Calculated properties

Ge (space group Fd-3m), ordered substitutional alloy with Si occupying 1/8 of the Ge sites, P-43m Ge7Si cell, zero net charge, [111] tensile loading, transverse and shear stresses relaxed | DFT (r2SCAN) | d(Ge–Si) of the most stretched bond at tensile strain ε = 0% 2.415 Å | d(Ge–Si) of the most stretched bond at tensile strain ε = 1% 2.431 Å | d(Ge–Si) of the most stretched bond at tensile strain ε = 2.5% 2.457 Å | d(Ge–Si) of the most stretched bond at tensile strain ε = 5% 2.503 Å | d(Ge–Si) of the most stretched bond at tensile strain ε = 7.5% 2.553 Å | d(Ge–Si) of the most stretched bond at tensile strain ε = 10% 2.608 Å